DFT results

[SevenNet-0 (machine-learned potential)] Ag3RuF7 in Cm, #8: lowest ω_opt(Γ) (< 0 if imaginary) = 21.38 cm^-1
[DFT (PBEsol)] KTaO2 in R3m, #160: lowest ω_opt(Γ) (< 0 if imaginary) = 118.6 cm^-1, mean high-frequency relative permittivity = 7.627, directionally averaged long-wavelength refractive index = 2.762